Calculated properties

With r2SCAN+rVV10, we obtain for (001)-oriented polar orthorhombic Hf0.5Zr0.5O2 (space group Pca2_1) between short-circuited (0001)-oriented zirconium electrodes (8 cation planes thick, ordered alloy, hcp Zr strained to fit the film, abrupt single-domain model, polarization counted from cubic fluorite, at the interface that the polarization points away from) (remark: not checked against measurements; the electrode is strained by up to 6.6%; an electrode reconstructed) an areal density of contacts from the film's Zr to the electrode's Zr of 13.9 per nm², a shortest length of contacts from the film's Zr to the electrode's Zr of 3.08 Å and a mean length of contacts from the film's Zr to the electrode's Zr of 3.43 Å.
With r2SCAN+rVV10, we obtain for a ferroelectric Pca2_1 ZrO2(001) film sandwiched between B-terminated ZrB2(0001) electrodes under short-circuit conditions (8 cation planes thick, AlB2-type ZrB2 strained to fit the film, abrupt single-domain model, polarization counted from cubic fluorite, at the interface that the polarization points away from) (remark: not checked against measurements) an areal density of contacts from the film's Zr to the electrode's Zr of 1.3 per nm², a shortest length of contacts from the film's Zr to the electrode's Zr of 4.17 Å and a mean length of contacts from the film's Zr to the electrode's Zr of 4.17 Å.